the reaction SiH3CH2CHCH2* → CH2CHCH2* + SiH3* on Si-terminated MnP-type RhSi(011) (axes b < a < c) by RPBE//rev-vdW-DF2 (remark: it probably has a faster way to split) → activation energy (Ea) relative to the adsorbed reactant state 1.80 eV, energy of the activated complex relative to the reactant in the gas phase 1.70 eV
dissociation of adsorbed CH3C(CH2)C(CH2)CH2 into adsorbed CH2C(CH2)C(CH2)CH2 and adsorbed H on the Ru/Si-terminated (110) surface of CsCl-type RuSi by rev-vdW-DF2 (remark: this method missed its lab check) → activation energy (Ea) relative to the adsorbed reactant state 0.92 eV
the reaction N2* → 2 N* on Si-terminated NbSi2(10-12) by optB88-vdW//rev-vdW-DF2 (remark: the same calculation in rev-vdW-DF2 missed its lab check) → activation energy (Ea) relative to the adsorbed reactant state 0.56 eV, energy of the activated complex relative to the reactant in the gas phase 0.12 eV
Ta(HI)NI3* → TaNI3* + HI* on the N-terminated ε-TaN(10-11) surface by optB88-vdW//rev-vdW-DF2 (remark: the same calculation in rev-vdW-DF2 missed its lab check; the path may rise further; only an estimate, as no saddle converged) → activation energy (Ea) relative to the adsorbed reactant state 0.00 eV
the reaction cyclo[CH2CH2CH2CHCHCH]* → chd* + H* on Al-terminated Al3Ti(110), chd: 1,3-cyclohexadiene by r²SCAN+rVV10//rev-vdW-DF2 (remark: the same calculation in rev-vdW-DF2 missed its lab check) → activation energy (Ea) relative to the adsorbed reactant state 1.31 eV
reaction Rh(MeCp)(chd)* → Rh(MeCp)* + chd* on Rh(211), chd: 1,3-cyclohexadiene by r²SCAN+rVV10//rev-vdW-DF2 (remark: the same calculation in rev-vdW-DF2 missed its lab check; DFT didn't follow the whole path; the slab's lower magnetic state isn't used) → activation energy (Ea) relative to the adsorbed reactant state 0.11 eV, energy of the activated complex relative to the reactant in the gas phase -3.59 eV
formation of O* and Si* from SiO* on a CoSi(100) slab whose termination exposes both Co and Si atoms by rev-vdW-DF2 (remark: this method missed its lab check) → activation energy (Ea) relative to the adsorbed reactant state 0.58 eV, energy of the activated complex relative to the reactant in the gas phase -1.97 eV
on Mo(110), the step Mo(N(CH3)2)(a) → Mo(a) + N(CH3)2(a) by RPBE//rev-vdW-DF2 → activation energy (Ea) relative to the adsorbed reactant state 0.55 eV
OBO* → BO* + O* on Ir(111) by rev-vdW-DF2 (remark: this method missed its lab check) → activation energy (Ea) relative to the adsorbed reactant state 1.52 eV
the reaction CH2CHCH2* → CH2CHCH* + H* on Al/Ir-terminated IrAl(110) by optB88-vdW//rev-vdW-DF2 (remark: the same calculation in rev-vdW-DF2 missed its lab check) → activation energy (Ea) relative to the adsorbed reactant state 0.94 eV
the reaction CH3CHCH* → CH2CHCH* + H* on Si-terminated TaSi2(10-12) by r²SCAN+rVV10//rev-vdW-DF2 (remark: the same calculation in rev-vdW-DF2 missed its lab check) → activation energy (Ea) relative to the adsorbed reactant state 1.45 eV
reaction Mo((CH3)3CN)2(HN(CH3)2)N* → Mo((CH3)3CN)2N* + HN(CH3)2* on Mo/N-terminated β-Mo2N(001) by RPBE//rev-vdW-DF2 (remark: the program warned about an electronic state) → activation energy (Ea) relative to the adsorbed reactant state 0.40 eV
the reaction Al(CH3)3I* → Al(CH3)3* + I* on Al-terminated Al3Ta(110) by r²SCAN+rVV10//rev-vdW-DF2 (remark: the same calculation in rev-vdW-DF2 missed its lab check; only an estimate, as no saddle converged) → activation energy (Ea) relative to the adsorbed reactant state 0.26 eV
breakdown of CCHCCHCO already adsorbed on nickel (111) into CHCCHC* and CO* by rev-vdW-DF2 (remark: this method missed its lab check) → activation energy (Ea) relative to the adsorbed reactant state 0.69 eV
reaction H2* → 2 H* on Si/Ti-terminated C54-TiSi2(131) (axes a < b < c) by RPBE//rev-vdW-DF2 → activation energy (Ea) relative to the adsorbed reactant state 0.48 eV, energy of the activated complex relative to the reactant in the gas phase 0.30 eV
the reaction CCHCHCHCCC* → CCHCHCHC* + C2* on Al/Co-terminated CoAl(110) by optB88-vdW//rev-vdW-DF2 (remark: the same calculation in rev-vdW-DF2 missed its lab check) → activation energy (Ea) relative to the adsorbed reactant state 0.34 eV